Computed values

compound & symmetry & method & calculated band gap E_g [eV] \\
\hline
Al4CO4 & No. 36 & HSE06 & 5.19 \\